DFT (LDA) predicts that MgCdGe2Bi3As (P1) has a formation energy of 0.07 eV per atom.

AM05 predicts that orthorhombic Rb2PdF2I2 (Pmm2) (remark: doubtful: it includes the strain energy of another functional's geometry) has a formation energy of -1.53 eV per atom.

rVV10 predicts that triclinic ordered AlSI0.25Cl0.25Br0.5 (P1) has a formation energy of -1.29 eV per atom.

vdW-DF2 predicts that tetragonal Ag2Rh5 (I4/mmm) (remark: doubtful: it includes the strain energy of another functional's geometry) has a formation energy of 0.21 eV per atom.

LAK gives rhombohedral ordered Ge0.375Si0.625 (R3m) (remark: doubtful: it includes the strain energy of another functional's geometry) a formation energy of 0.04 eV per atom.

hybrid DFT (HSE06) predicts that ZrAl7 (Fm-3m) has a formation energy of -0.19 eV per atom.

r2SCAN+SOC gives hexagonal Mo2BGe (P6_3/mmc) a formation energy of -0.24 eV per atom.

DFT (r2SCAN) predicts that rhombohedral Zr2AuC (R-3m) has a formation energy of -0.80 eV per atom.